Calculated properties

| crystal | symmetry | case | method | remark | result |
|---|---|---|---|---|---|
| Mn3Pt | Pm-3m | Li substituting for Mn, 1 in 24 | PBEsol | doubtful | density of electronic states g(E) within roughly 0.4 eV on either side of the Fermi level 0.807 states/eV per atom; spin polarisation near the Fermi level -13.59 %; largest local magnetic moment (spin contribution) 2.725 μB |
| A15 AuV3 | - | Co_Au defect, site fraction 1/8 | r2SCAN | - | density of electronic states g(E) within roughly 0.4 eV on either side of the Fermi level 1.308 states/eV per atom |